First-principles data

Q: What does HSE06 on r2SCAN geometries give for a Ga atom (bonded to 5 O; to 4 O without the defect; 2.77 Å from the defect) at interstitial H (charge -1; as a hydroxyl; nearest metals Ga at 2.2 Å, In at 2.5 Å, Zn at 2.6 Å, Ga at 2.7 Å and Ga at 2.8 Å) in non-crystalline InGaZnO4 formed by cooling at 3 kelvin per picosecond (remark: such values missed their lab check; a learned potential made the glass; it may ionize in a larger cell; metals trap two of the electrons, and in HSE06 such forms are almost never as stable as charge +1; includes a lasting rearrangement of the glass; the sign means little, as η is near 1)?
A: The nuclear quadrupole coupling constant C_Q of ⁷¹Ga is 21.9 MHz.